ordered Ba0.25Sr0.75ClI (I4mm) by r²SCAN+SOC (remark: doubtful) -> reciprocal of the direction-averaged inverse hole effective mass 0.690 m_e
PdTe2 (P-3m1) by HSE -> calculated E_gap 0.00 eV; vs experimental value: band gap 0 eV (C6, a metal, no gap)
Hf2GaSb3 (P-4m2), at 3 GPa by r²SCAN -> lowest ω_opt(Γ) (< 0 if imaginary) 80.27 cm^-1
Zr4PdAu (I422) by HSE (remark: without LO-TO splitting) -> ω_max(Γ) 222 cm^-1
Rh3CuAl4 (P4/mmm) by r²SCAN -> lowest ω_opt(Γ) (< 0 if imaginary) 95.65 cm^-1
BaGe2Te3 (P-3m1) by GGA-PBEsol -> calculated lowest direct band-gap energy E_dir 1.114 eV
ordered CaSi1.5Ge0.5O5 (P-1) by r²SCAN+rVV10 -> ΔH_mix relative to CaGe2O5 (C2/c) and CaSi2O5 (C2/c) -18.15 meV atom⁻¹
WMoN (P4/nmm) by HSE -> DOS near EF (about ±0.2 eV) 0.311 states/eV per atom